DFT results

Fe1 Se2 V1 (P-4m2, No. 115), for T = 300 K by r²SCAN+rVV10 (remark: metallic, and in good metals electrons carry most of the heat; the lattice part leaves out scattering by electrons, so may be too high) -> a-axis lattice thermal conductivity of a single 100 nm grain 8.5 W/mK, b-axis lattice thermal conductivity of a single 100 nm grain 8.5 W/mK, c-axis lattice thermal conductivity of a single 100 nm grain 0.86 W/mK
AgCN<sub>4</sub>H<sub>4</sub> (P-1, No. 2), CB electrons by r²SCAN + SOC -> maximum PF/τ at 300 K 10 ×10¹⁰ W/(m K² s), maximum PF/τ at 600 K 21 ×10¹⁰ W/(m K² s), maximum PF/τ at 900 K 24 ×10¹⁰ W/(m K² s)
Ba2SrCaSb2O (Immm) by r²SCAN+rVV10 and r²SCAN -> mean energy of the longitudinal polar phonons 23 meV
Mn1 O6 Ru1 Sn1 (P4<sub>2</sub>nm, No. 102) by PBEsol+U -> maximum polar LO phonon wavenumber 731 cm⁻¹
Ir1 Mn1 O6 Sr1 (P312, No. 149) by r²SCAN+U -> rms thermal displacement of O atoms parallel to c at 298 K 0.096 Å, u<sub>rms</sub>,⊥c(O, 298 K) 0.086 Å
Cu2 Ge1 S4 Sr1 (P3<sub>2</sub>21, No. 154) by r²SCAN + SOC -> undoped Seebeck coefficient α at 900 K (scattering rate ∝ DOS) -475 uV/K
As1 Ge3 P2 (C2/m, No. 12), hole transport by r²SCAN + SOC (remark: The undoped crystal's own electrons and holes change the coefficient by 10 μV/K or more up to 10¹⁹ per cm³ at 900 K, and the second set's often at heavier doping and lower temperature too. Those values hang on the gap, and on giving electrons and holes the same relaxation time. r2SCAN usually makes a gap too narrow. HSE06 gives these bands a gap of 1.07 eV) -> thermopower S with 1e+18 carriers/cm³ at 900 K 178 uV/K, thermopower S with 1e+19 carriers/cm³ at 900 K 377 uV/K, thermopower S with 1e+20 carriers/cm³ at 900 K 201 uV/K, thermopower S with 1e+21 carriers/cm³ at 900 K 54 uV/K
NiAs-type TiSb (P63/mmc) by r²SCAN -> linear thermal expansion coefficient α<sub>a</sub> at 300 K 5.0 ppm/°C, thermal expansion coefficient along the b axis at 300 K 5.0 ppm/°C, lattice thermal expansion coefficient (1/c)(dc/dT) at 300 K 16.9 ppm/°C
Mn1 S7 Sb4 (C2/m, No. 12) by r²SCAN+rVV10 (remark: has imaginary modes) -> minimum phonon frequency (negative if imaginary) -77 cm⁻¹, max. phonon frequency 333 cm⁻¹, frequency of the uppermost LO branch as q → 0 333 cm⁻¹
Ag3PO4 (Pmn21) by r²SCAN -> max. phonon frequency 1064 cm⁻¹, frequency of the uppermost LO branch as q → 0 1062 cm⁻¹, average phonon frequency 340 cm⁻¹, Debye temperature θ<sub>D</sub> from the average phonon frequency 653 K, largest phonon band gap 366 cm⁻¹, E<sub>ZPE</sub> 63.3 meV/atom
DyCo(CN)6 (P63/mmc) by r²SCAN -> root-mean-square displacement of Dy along one axis at 298 K 0.086 Å, root-mean-square displacement of Co along one axis at 298 K 0.087 Å, root-mean-square displacement of C along one axis at 298 K 0.123 Å, root-mean-square displacement of N along one axis at 298 K 0.165 Å
C3 In2 N6 (R-3c, No. 167) by r²SCAN (remark: without LO-TO splitting) -> highest Γ-point phonon frequency 2257 cm⁻¹
Cu2 Ni1 O3 (Pmmn, No. 59) by r²SCAN+U and HSE06 -> maximum polar LO phonon wavenumber 623 cm⁻¹
Ag1 O7 P2 Sc1 (C2, No. 5) by r²SCAN -> c<sub>V</sub>(298 K) 0.559 J/(g K)
CdS (P63mc) by r²SCAN + SOC -> thermopower S (undoped, T = 900 K) -680 uV/K
Cr1 Nd1 O1 S2 (C2/m, No. 12), for T = 600 K by r²SCAN -> 50% thermal conductivity accumulation frequency 66 cm⁻¹, 90% thermal conductivity accumulation frequency 223 cm⁻¹